Relaxed structures from a DFT study of V on Al's site at the threading screw (c-type) dislocation in AlN (P63mc)

They can include metastable forms and reference structures, such as a clean host or a free molecule. Learned potentials proposed many of the starting structures, and made any amorphous part.

The defect in the dipole's cell (Al335N336V, charge -1, net moment 3 μB), relaxed in r2SCAN:
672
Lattice="17.0646 -18.8737 2.4891 20.2065 18.8737 -2.4891 0 0 9.9566" pbc="T T T"
N 26.644 11.682 -1.412
N 17.382 11.67 -1.339
N 15.859 14.322 -1.347
N 20.46 11.692 -1.204
N 23.554 11.691 -1.231
N 18.908 14.409 -1.094
Al 14.234 9.895 -1.033
N 22.004 14.403 -1.041
Al 26.671 9.879 -0.869
Al 15.806 7.226 -0.83
Al 17.355 9.887 -0.771
Al 15.801 12.549 -0.833
N 20.439 17.11 -0.778
Al 18.906 7.191 -0.652
Al 25.124 7.183 -0.747
Al 20.455 9.888 -0.655
Al 23.563 9.885 -0.688
Al 25.116 12.577 -0.669
Al 17.354 4.506 -0.561
Al 22.015 7.186 -0.624
Al 18.895 12.59 -0.623
Al 22.005 12.584 -0.569
Al 20.463 4.495 -0.473
Al 23.584 4.484 -0.529
Al 17.324 15.279 -0.504
Al 20.442 15.279 -0.378
Al 18.911 1.81 -0.238
Al 22.029 1.802 -0.233
N 34.363 1.81 -0.223
N 4.91 4.504 -0.102
Al 1.791 0.882 0.103
Al 4.891 0.882 0.099
N 31.19 1.851 0.061
N 7.978 4.612 0.098
Al 14.121 -0.919 0.198
Al 35.946 0.877 0.16
N 9.333 2.073 0.175
N 32.838 4.522 0.236
Al 26.555 -0.95 0.257
Al 7.936 0.928 0.256
Al 32.766 0.874 0.302
N 9.597 7.202 0.397
Al 15.769 -3.576 0.493
Al 25.078 -3.605 0.5
Al 6.45 3.595 0.485
N 11.154 9.886 0.532
N 11.066 -4.497 0.605
N 29.778 -4.514 0.626
N 11.159 4.502 0.586
Al 29.651 -1.559 0.707
Al 11.065 1.502 0.672
N 29.723 4.507 0.691
Al 12.666 -3.524 0.826
Al 7.979 6.348 0.806
N 12.712 7.204 0.754
Al 26.597 -6.361 0.874
Al 28.063 -3.809 0.907
Al 31.321 3.527 0.929
Al 9.448 3.772 0.883
N 28.193 7.192 0.884
N 14.262 9.901 0.868
N 12.875 1.962 1.038
N 26.636 9.876 1.031
N 7.977 -4.486 1.063
N 31.471 -1.954 1.096
N 26.633 4.481 1.123
N 14.285 4.555 1.093
N 15.821 7.212 1.071
N 17.368 9.9 1.128
N 15.819 12.6 1.059
Al 11.132 -6.282 1.184
N 9.558 -1.738 1.23
N 28.205 1.749 1.24
Al 11.121 6.306 1.162
N 18.908 7.182 1.249
N 25.092 7.182 1.151
N 20.456 9.895 1.246
N 23.547 9.892 1.212
N 25.092 12.594 1.233
Al 9.574 -8.988 1.326
Al 29.743 -6.291 1.255
N 17.352 4.474 1.339
Al 29.786 6.281 1.289
N 22.002 7.181 1.278
Al 12.677 9.004 1.307
N 18.91 12.612 1.276
N 22.001 12.601 1.331
N 4.899 -4.476 1.354
N 20.451 4.471 1.429
N 23.553 4.47 1.375
N 17.35 15.332 1.385
Al 9.562 -3.619 1.519
N 6.424 -1.775 1.536
Al 28.224 8.979 1.472
Al 14.225 11.706 1.454
N 20.449 15.306 1.52
Al 8.015 -6.301 1.558
Al 31.343 -3.674 1.628
N 15.774 1.75 1.575
N 25.083 1.767 1.552
Al 28.224 3.606 1.563
Al 12.707 3.684 1.555
Al 14.24 6.349 1.569
Al 26.671 6.288 1.638
Al 15.789 9.014 1.613
N 3.343 -1.769 1.68
N 34.369 -1.737 1.665
N 18.886 1.768 1.664
N 21.994 1.767 1.668
Al 25.109 8.977 1.72
Al 26.652 11.649 1.671
Al 17.337 11.699 1.741
Al 15.734 14.426 1.714
Al 17.339 6.3 1.807
Al 18.896 8.991 1.796
Al 22.003 8.987 1.833
Al 23.553 11.681 1.846
Al 6.463 -3.61 1.924
Al 15.778 3.61 1.91
Al 20.451 6.291 1.908
Al 23.561 6.287 1.857
Al 20.443 11.691 1.871
N 17.302 -0.929 1.987
N 20.419 -0.925 1.972
N 23.509 -0.936 1.997
N 1.789 0.925 2.004
N 4.896 0.93 2.005
Al 25.12 3.597 1.951
Al 18.867 14.398 1.98
Al 21.993 14.38 2.035
Al 3.35 -3.601 2.085
N 14.096 -0.974 2.118
N 26.516 -0.949 2.111
Al 29.424 0.771 2.12
N 7.943 0.942 2.121
N 35.937 0.932 2.055
Al 18.891 3.601 2.069
Al 22.006 3.596 2.081
Al 7.873 -0.884 2.233
Al 10.663 -0.712 2.208
Al 14.141 0.949 2.184
Al 26.561 0.875 2.228
N 32.726 0.971 2.209
N 18.864 -14.377 2.342
N 18.869 -3.611 2.255
N 21.979 -3.617 2.267
Al 4.883 -0.912 2.346
Al 17.322 0.912 2.331
Al 23.542 0.904 2.341
Al 20.425 17.073 2.291
N 15.742 -14.373 2.442
N 20.426 -6.298 2.435
N 15.752 -3.615 2.389
N 25.085 -3.632 2.407
N 29.469 -0.958 2.38
Al 32.699 -0.98 2.377
Al 1.783 -0.91 2.391
Al 35.923 -0.913 2.404
Al 20.439 0.909 2.36
N 10.973 1.003 2.434
N 6.47 3.621 2.392
N 17.314 -11.687 2.523
N 20.423 -11.682 2.489
N 18.872 -8.99 2.522
N 17.318 -6.298 2.492
N 23.538 -6.311 2.525
N 23.52 -11.651 2.605
N 15.767 -8.997 2.638
N 21.977 -8.983 2.55
N 14.204 -11.669 2.705
N 25.096 -9.004 2.728
N 14.209 -6.334 2.695
N 12.637 -3.678 2.731
Al 15.743 -1.765 2.726
Al 18.869 -1.78 2.659
Al 21.97 -1.786 2.67
Al 3.342 1.779 2.685
N 9.553 3.698 2.743
N 8.024 6.326 2.706
N 26.638 -6.338 2.773
N 28.161 -3.711 2.761
Al 25.034 -1.796 2.783
Al 6.428 1.785 2.781
Al 34.37 1.751 2.817
N 31.285 3.662 2.835
Al 17.311 -15.299 2.891
Al 20.415 -15.298 2.864
N 12.644 -8.986 2.894
Al 20.426 -4.48 2.907
Al 18.873 -12.6 3.041
N 11.082 -11.671 3.007
Al 17.328 -4.477 2.966
Al 23.526 -4.491 2.985
Al 28.045 -1.862 2.998
Al 4.902 4.483 2.973
Al 14.207 -15.305 3.066
Al 15.772 -12.599 3.148
Al 21.967 -12.589 3.083
Al 20.424 -9.89 3.109
Al 18.88 -7.185 3.07
Al 21.973 -7.181 3.093
N 11.085 -6.299 3.086
Al 9.491 1.853 3.051
N 11.161 6.28 3.063
Al 17.332 -9.899 3.15
Al 23.512 -9.874 3.221
N 9.536 -8.987 3.225
Al 15.79 -7.202 3.197
N 29.77 -6.284 3.153
Al 14.242 -4.534 3.178
Al 7.975 4.524 3.229
N 29.741 6.297 3.191
N 12.713 8.977 3.208
Al 14.231 -9.888 3.334
Al 25.067 -7.204 3.268
Al 26.601 -4.53 3.264
Al 12.725 -1.954 3.315
Al 32.89 4.527 3.275
Al 12.674 -12.582 3.395
N 9.422 -3.724 3.388
Al 31.411 1.927 3.418
N 28.116 3.667 3.449
N 28.195 8.986 3.372
N 14.267 11.686 3.353
Al 26.635 -9.877 3.467
Al 12.68 -7.198 3.483
N 7.956 -6.329 3.458
N 31.315 -3.575 3.47
N 12.676 3.529 3.454
N 14.254 6.276 3.464
N 26.625 6.306 3.541
Al 9.567 7.197 3.468
N 15.812 8.982 3.511
Al 11.125 -9.893 3.632
Al 28.19 -7.184 3.568
N 25.088 8.985 3.621
Al 11.129 9.899 3.612
N 17.369 11.688 3.637
N 26.636 11.668 3.572
N 15.838 14.408 3.607
Al 11.1 -4.511 3.671
Al 29.741 -4.465 3.733
Al 11.077 4.502 3.683
N 17.353 6.271 3.706
N 18.909 8.977 3.695
N 22.002 8.981 3.735
N 23.551 11.694 3.747
Al 9.567 -7.208 3.844
N 6.426 -3.577 3.833
N 10.96 -1.372 3.801
N 15.793 3.566 3.801
Al 29.764 4.503 3.76
N 20.451 6.272 3.808
N 23.544 6.271 3.759
Al 12.667 7.199 3.842
N 20.458 11.691 3.773
N 29.676 1.202 3.851
N 25.087 3.566 3.86
Al 14.23 9.901 3.944
N 18.913 14.401 3.884
N 22.01 14.403 3.937
N 3.337 -3.573 3.984
N 18.893 3.574 3.967
N 21.993 3.57 3.981
Al 28.223 7.195 3.955
N 7.898 -0.869 4.078
N 26.566 0.85 4.086
N 14.135 0.869 4.099
Al 14.205 4.495 4.146
Al 15.781 7.199 4.147
Al 26.664 9.872 4.113
Al 15.788 12.602 4.112
Al 7.964 -4.595 4.179
Al 9.283 -2.054 4.211
N 4.875 -0.878 4.245
N 17.317 0.879 4.224
N 23.531 0.872 4.242
Al 27.994 1.973 4.237
Al 26.641 4.552 4.23
Al 25.104 7.201 4.233
Al 17.341 9.893 4.201
N 20.472 17.108 4.194
N 1.786 -0.878 4.289
N 35.945 -0.867 4.294
N 32.797 -0.75 4.265
N 20.434 0.88 4.259
Al 12.477 1.775 4.26
Al 18.892 7.191 4.324
Al 20.449 9.888 4.323
Al 23.556 9.89 4.29
Al 25.116 12.58 4.309
Al 4.895 -4.504 4.432
V 30.551 -1.222 4.359
Al 17.323 4.497 4.413
Al 22.003 7.19 4.355
Al 18.894 12.587 4.353
Al 22.004 12.585 4.409
Al 20.445 4.495 4.505
Al 23.556 4.492 4.453
Al 17.344 15.28 4.462
N 15.809 -1.821 4.622
N 18.897 -1.81 4.558
N 22.009 -1.813 4.572
N 3.373 1.808 4.586
Al 15.718 1.807 4.596
Al 20.451 15.277 4.595
Al 6.425 -1.809 4.673
N 25.144 -1.818 4.686
Al 34.309 -1.764 4.691
N 6.512 1.807 4.682
Al 18.873 1.808 4.733
Al 21.993 1.803 4.75
Al 25.093 1.794 4.677
N 34.442 1.85 4.714
N 17.308 -15.263 4.79
N 20.422 -15.264 4.765
N 20.442 -4.5 4.808
Al 3.336 -1.808 4.763
N 18.875 -12.58 4.941
N 17.333 -4.505 4.865
N 23.563 -4.507 4.888
N 28.329 -1.847 4.863
N 9.693 1.855 4.908
N 4.935 4.496 4.876
N 14.188 -15.262 4.96
N 15.759 -12.576 5.047
N 21.984 -12.573 4.984
N 17.328 -9.897 5.05
N 20.434 -9.886 5.01
N 18.883 -7.195 4.971
N 21.993 -7.19 4.994
N 23.542 -9.878 5.12
N 15.788 -7.225 5.096
N 14.268 -4.611 5.074
N 12.915 -2.07 5.147
Al 17.354 -0.88 5.059
Al 20.451 -0.884 5.051
Al 23.567 -0.886 5.085
Al 1.809 0.883 5.081
Al 4.927 0.88 5.088
Al 35.979 0.886 5.125
N 8.055 4.513 5.119
Al 17.295 -17.096 5.198
N 14.211 -9.876 5.233
N 25.109 -7.205 5.165
N 26.686 -4.516 5.155
Al 14.311 -0.924 5.224
Al 26.763 -0.927 5.179
Al 8.122 0.923 5.185
N 32.906 4.621 5.171
N 12.651 -12.54 5.286
Al 18.893 -3.577 5.334
Al 21.998 -3.582 5.344
Al 32.946 0.91 5.321
N 31.539 2.085 5.259
Al 18.867 -14.399 5.42
N 26.67 -9.888 5.366
N 12.65 -7.202 5.385
N 9.61 7.191 5.366
Al 15.763 -14.401 5.519
N 11.093 -9.886 5.532
N 28.239 -7.198 5.467
Al 20.436 -6.278 5.514
Al 15.795 -3.593 5.455
Al 25.105 -3.586 5.497
Al 6.475 3.579 5.479
N 11.157 9.879 5.511
Al 17.33 -11.699 5.6
Al 20.424 -11.69 5.567
Al 18.883 -8.987 5.599
Al 21.977 -8.978 5.631
Al 17.342 -6.285 5.567
Al 23.54 -6.282 5.608
N 11.09 -4.5 5.57
N 29.818 -4.478 5.637
Al 11.185 -1.494 5.65
N 11.18 4.5 5.577
Al 23.513 -11.671 5.692
Al 15.797 -9.002 5.718
N 9.539 -7.199 5.744
N 29.735 4.516 5.661
N 12.708 7.19 5.739
Al 14.235 -11.676 5.777
Al 25.083 -8.987 5.806
Al 14.269 -6.345 5.788
Al 26.647 -6.29 5.843
Al 28.22 -3.516 5.824
Al 29.849 1.433 5.762
Al 9.58 3.529 5.804
Al 8.018 6.293 5.777
N 14.264 9.882 5.844
Al 12.8 -3.766 5.86
N 28.19 7.209 5.856
Al 12.68 -8.993 5.971
N 9.376 -1.958 6.023
Al 31.44 3.77 5.965
N 14.273 4.488 6.029
N 15.816 7.189 6.043
N 26.646 9.9 6.013
N 15.848 12.545 6.014
Al 11.127 -11.681 6.092
Al 11.13 -6.3 6.15
N 7.966 -4.55 6.083
N 28.041 1.931 6.053
N 26.625 4.536 6.134
N 25.089 7.202 6.134
N 17.374 9.876 6.101
Al 29.747 -6.256 6.233
N 12.691 1.743 6.196
Al 11.118 6.286 6.152
N 18.911 7.176 6.225
N 20.46 9.89 6.224
N 23.55 9.9 6.191
N 25.104 12.606 6.209
Al 9.575 -8.993 6.302
N 4.9 -4.471 6.332
N 17.352 4.476 6.317
Al 29.781 6.305 6.26
N 22.005 7.18 6.257
Al 12.679 8.991 6.285
N 18.92 12.598 6.256
N 22.009 12.602 6.309
N 31.412 -1.655 6.435
N 20.456 4.469 6.407
N 23.556 4.466 6.354
Al 14.24 11.679 6.424
N 17.383 15.306 6.372
Al 9.543 -3.677 6.542
Al 31.333 -3.528 6.514
N 15.823 1.777 6.5
Al 12.686 3.624 6.487
Al 14.235 6.305 6.523
Al 28.229 8.995 6.451
N 20.469 15.304 6.495
Al 8.01 -6.341 6.56
N 34.476 -1.763 6.593
N 6.476 -1.747 6.569
N 25.127 1.738 6.578
N 18.904 1.77 6.635
Al 28.206 3.657 6.593
Al 26.667 6.325 6.636
Al 15.79 8.994 6.585
Al 26.675 11.684 6.649
N 3.366 -1.766 6.664
N 22.012 1.763 6.652
Al 25.113 8.996 6.702
Al 17.358 11.662 6.718
Al 15.838 14.292 6.717
Al 17.341 6.298 6.785
Al 23.566 6.287 6.836
Al 18.902 8.982 6.773
Al 22.009 8.987 6.812
Al 23.565 11.688 6.824
Al 6.471 -3.605 6.903
Al 15.785 3.614 6.887
Al 25.13 3.592 6.931
Al 20.455 6.289 6.886
Al 20.455 11.684 6.851
N 17.35 -0.928 6.965
N 20.453 -0.925 6.951
N 23.573 -0.936 6.978
N 1.818 0.926 6.982
N 4.941 0.931 6.983
N 35.984 0.936 7.033
Al 18.898 3.602 7.043
Al 18.902 14.38 6.962
Al 22.012 14.38 7.014
N 17.323 -17.059 7.096
Al 3.358 -3.599 7.066
N 26.782 -0.996 7.101
N 14.306 -0.937 7.088
N 8.148 0.976 7.106
Al 22.013 3.594 7.062
N 18.887 -3.611 7.235
N 21.999 -3.617 7.243
Al 8.108 -0.945 7.174
Al 11.574 0.729 7.174
Al 14.368 0.89 7.197
Al 26.75 0.918 7.192
N 32.928 0.968 7.199
N 18.879 -14.376 7.32
Al 4.926 -0.909 7.327
Al 32.999 -0.881 7.276
Al 30.283 -0.62 7.335
Al 17.361 0.914 7.305
Al 20.458 0.909 7.338
Al 23.576 0.903 7.327
Al 20.464 17.067 7.278
N 15.768 -14.358 7.419
N 20.436 -6.299 7.414
N 15.776 -3.618 7.361
N 25.115 -3.63 7.39
N 11.282 -0.987 7.404
Al 1.811 -0.909 7.369
Al 35.989 -0.91 7.374
N 6.491 3.616 7.375
N 17.326 -11.681 7.501
N 20.435 -11.685 7.468
N 18.88 -8.99 7.5
N 21.988 -8.991 7.53
N 17.328 -6.299 7.468
N 23.549 -6.307 7.507
N 23.545 -11.681 7.588
N 15.777 -8.986 7.617
Al 18.9 -1.78 7.641
Al 22.007 -1.786 7.645
N 29.871 1.089 7.609
N 14.225 -11.638 7.677
N 25.103 -9.009 7.702
N 14.225 -6.32 7.688
N 26.659 -6.347 7.732
N 12.695 -3.691 7.72
N 28.231 -3.686 7.732
Al 15.817 -1.782 7.747
Al 25.135 -1.78 7.718
Al 3.37 1.78 7.66
Al 6.5 1.767 7.717
N 9.608 3.68 7.709
N 8.036 6.334 7.669
Al 20.431 -15.298 7.842
Al 34.449 1.79 7.832
N 31.349 3.72 7.828
Al 17.326 -15.295 7.868
N 12.648 -8.975 7.872
Al 17.343 -4.482 7.94
Al 20.441 -4.48 7.885
Al 14.231 -15.276 8.028
Al 18.881 -12.599 8.019
N 11.091 -11.656 7.994
Al 18.888 -7.186 8.049
Al 23.543 -4.484 7.968
Al 12.756 -1.844 8.022
Al 4.914 4.476 7.954
Al 15.784 -12.586 8.122
Al 21.98 -12.598 8.064
Al 17.339 -9.894 8.129
Al 20.431 -9.892 8.088
Al 21.983 -7.184 8.071
N 11.089 -6.272 8.051
N 29.784 -6.308 8.133
N 11.165 6.299 8.054
Al 23.526 -9.891 8.196
N 9.539 -8.966 8.203
Al 15.802 -7.195 8.184
Al 25.08 -7.206 8.236
Al 14.272 -4.517 8.205
Al 26.634 -4.54 8.192
Al 31.417 1.885 8.154
Al 8.002 4.536 8.158
N 29.744 6.292 8.159
N 12.716 8.983 8.185
Al 14.242 -9.867 8.314
Al 28.159 -1.967 8.319
Al 9.517 1.958 8.298
Al 32.928 4.535 8.302
N 14.272 11.673 8.326
Al 12.711 -12.525 8.38
Al 26.638 -9.889 8.442
N 31.449 -3.721 8.412
N 9.574 -3.521 8.441
N 12.827 3.726 8.357
N 14.295 6.33 8.424
N 28.197 8.982 8.351
Al 12.683 -7.186 8.457
Al 28.194 -7.194 8.547
N 7.997 -6.27 8.455
N 28.232 3.532 8.49
N 26.654 6.27 8.532
Al 9.568 7.197 8.451
N 15.825 8.995 8.487
Al 11.127 -9.876 8.613
Al 11.147 4.513 8.643
N 25.099 8.977 8.6
Al 11.125 9.886 8.59
Al 11.172 -4.492 8.668
Al 29.787 -4.51 8.685
N 17.368 6.279 8.688
N 23.556 6.265 8.735
N 18.919 8.974 8.675
N 22.008 8.978 8.713
Al 9.584 -7.186 8.835
N 6.457 -3.562 8.794
N 11.284 1.379 8.776
N 15.824 3.579 8.797
N 25.116 3.555 8.824
Al 29.82 4.503 8.754
N 20.462 6.27 8.786
Al 12.684 7.21 8.809
N 29.878 -1.355 8.858
N 18.915 3.573 8.944
Al 28.235 7.188 8.943
N 3.358 -3.571 8.965
N 14.347 0.872 9.045
N 22.013 3.569 8.96
Al 8.044 -4.487 9.137
N 8.114 -0.865 9.09
N 32.971 -0.85 9.135
N 26.771 0.85 9.102
Al 14.285 4.598 9.145
Al 31.58 -2.044 9.233
N 4.932 -0.876 9.221
N 17.372 0.88 9.205
N 20.463 0.88 9.237
N 23.582 0.872 9.221
Al 28.48 1.736 9.216
Al 12.962 2.058 9.181
Al 26.705 4.475 9.19
Al 9.77 -1.769 9.254
N 1.815 -0.879 9.268
N 35.994 -0.875 9.276
Al 4.926 -4.492 9.408
N 18.866 -1.808 9.541
N 21.974 -1.816 9.542
Al 6.53 -1.802 9.588
N 15.731 -1.806 9.649
N 25.05 -1.838 9.608
N 3.346 1.81 9.559
N 6.436 1.823 9.613
Al 15.822 1.813 9.636
Al 25.194 1.788 9.605
N 20.436 -15.263 9.741
Al 3.375 -1.806 9.735
Al 34.43 -1.8 9.723
N 17.323 -15.259 9.769
N 17.307 -4.496 9.843
N 20.425 -4.5 9.786
N 14.216 -15.242 9.934
N 18.877 -12.577 9.919
N 18.871 -7.191 9.95
N 23.533 -4.516 9.867
N 12.55 -1.853 9.879
N 15.766 -12.565 10.024
N 21.987 -12.58 9.964
N 17.322 -9.885 10.029
N 20.429 -9.887 9.988
N 21.98 -7.195 9.97
Al 17.315 -0.878 10.049
Al 20.429 -0.884 10.028
Al 23.521 -0.89 10.049
N 23.532 -9.889 10.093
N 15.764 -7.193 10.081
N 25.078 -7.243 10.135
N 26.588 -4.645 10.086
N 14.188 -4.511 10.096
N 27.915 -2.128 10.143
Al 17.326 -17.091 10.178
N 14.209 -9.866 10.213
N 12.669 -12.535 10.279
N 26.665 -9.893 10.345
Al 18.875 -3.576 10.312
Al 21.979 -3.582 10.322
Al 18.878 -14.396 10.398
N 12.636 -7.191 10.355
Al 15.781 -14.386 10.496
Al 20.426 -11.691 10.545
N 11.092 -9.88 10.51
N 28.222 -7.214 10.451
Al 17.33 -6.276 10.55
Al 20.427 -6.277 10.491
Al 17.333 -11.69 10.579
Al 18.88 -8.983 10.578
Al 21.972 -8.981 10.606
Al 23.526 -6.292 10.58
Al 23.516 -11.678 10.661
Al 15.788 -8.982 10.698
N 9.541 -7.19 10.731
Al 14.245 -11.665 10.765
Al 25.069 -9.008 10.783
Al 14.229 -6.29 10.76
Al 12.678 -8.981 10.95
Al 11.13 -11.678 11.066
N 17.296 -17.063 12.079
